Calculated properties

RuAl(110) (clean surface), surface Al atom (bonded to 6 Ru and 2 Al, and to O of the adsorbate; 0.2 Å above the adsorbate-free surface's top heavy atom) beside reacted AlMe2(OiPr) (split into C4H10AlO (on Al and Ru) and CH3 (on Ru)), θ = 1.00 nm⁻²
functional: r²SCAN+rVV10
remark: other products may be lower
minimum bond distance r_min(Al–Ru): 2.60 Å
max. Al-Ru bond distance: 2.68 Å
minimum bond distance r_min(Al–Al): 2.98 Å
longest Al–Al bond: 3.00 Å
Al(surface)-O(adsorbate) bond distance: 1.94 Å